Calculated properties

According to WC, VCo₂Pb (Fm3̄m) (remark: doubtful: it includes the strain energy of another functional's geometry) has an E_f of 0.34 eV per atom.

According to MACE-MPA-0 (machine-learned potential), ZrVH4 (R-3m) has an E_f of -0.38 eV per atom.

According to WC, CuZn2O3 (C2) (remark: doubtful: it includes the strain energy of another functional's geometry) has an E_f of -1.05 eV per atom.

At the PET-OMAD-S (machine-learned potential) level, SnSi₅C₆ (P3m1) shows an E_f of 0.00 eV per atom.